DFT results

- amorphous Al2O3 on an amorphous SiO2 substrate, O atom (bonded to 3 Al at 1.78 to 1.94 Å; 3.5 Å from the defect's centre; 3.7 Å into the amorphous Al2O3 from the other interface) at an O vacancy (charge 0; 4.4 Å into the amorphous Al2O3 from the interface) in a stack: r2SCAN ΔSCF on HSE06 geometries (remark: atoms' shifts narrowly missed their lab check; one small model of the interface; includes a wider rearrangement of the stack; atoms move off their sites) O 1s binding energy shift relative to the average inside the defect-free amorphous Al2O3 0.23 eV
- HfO2(-111) (monoclinic, hydroxylated, 2.3 terminal OH + 2.3 bridging OH + 2.3 H2O per nm²), O atom (in C5H7O2; bonded to C, and to Hf of the surface) of reacted acetylacetone (enol) (split into C5H7O2 (on Hf) and H (on O)), adsorbate coverage of 0.76 per nm²: HSE06 ΔSCF on r2SCAN+rVV10 geometries (remark: not checked against measurements; other products may be lower) O 1s binding energy shift relative to O bonded to C in gas-phase acetylacetone -0.86 eV